Within HSE06, the (010) surface of Sc3NO3 in P21/m (7.8 Å film) is found to have a calculated band gap of 2.75 eV.
orthorhombic BaZnIn4 in Cmcm, orthorhombic was studied in r2SCAN, where its volume equals 27.0 Å³ per atom.